Simulation summary

LDA predicts that Mn substituting for Si in FeSi2 in P4/mmm (1 in 16) has a density of states within about 0.4 eV of the Fermi level of 0.401 states/eV per atom, a spin polarisation near the Fermi level of 9.92 %, a net spin moment of the cell of 4.134 μB and a largest spin moment on one atom of 3.448 μB.
HISS predicts that Al<sub>Co</sub> (next to 4 B, 2 Co and 9 Fe) in NiCo<sub>4</sub>Fe<sub>3</sub>B<sub>4</sub> in Amm2, #38 (1 of 12 replaced) has a density of states within about 0.4 eV of the Fermi level of 0.206 states/eV per atom, a spin polarisation near the Fermi level of 8.43 %, a net spin moment of the cell of 41.97 μB and a largest spin moment on one atom of 3.031 μB.
r2SCAN+rVV10 predicts that neutral H<sub>i</sub> in NiCoLa<sub>2</sub>N in P4/mmm, #123 (cell size N<sub>atoms</sub> = 30) (remark: doubtful: the cells may differ in a second way, such as a distortion that only some of them made, so their differences needn't come from the stated change) has a density of states within about 0.4 eV of the Fermi level of 0.621 states/eV per atom.
r2SCAN+SOC predicts that a neutral S vacancy (next to 2 Ta and 1 Zr) in a sheet of Zr2TaS6 (27-atom cell) (remark: doubtful) has a density of states within about 0.4 eV of the Fermi level of 0.330 states/eV per atom.